DFT results

compound; case; theory; remark; Si-H bond length (charge state +1) [Å]; harmonic Si-H stretch wavenumber (charge state +1) [cm-1]; anharmonic Si-H stretch wavenumber (charge state +1) [cm-1]; harmonic Si-D stretch wavenumber (charge state +1) [cm-1]; anharmonic Si-D stretch wavenumber (charge state +1) [cm-1]
near-interfacial V_O defect with one H atom added, a-HfO2 on a-SiO2, model #2; 0.3 Å into the a-HfO2 from interface 1; r²SCAN; "one site in one model; this method missed its lab check"; 1.493; 2145; 2079; 1544; 1509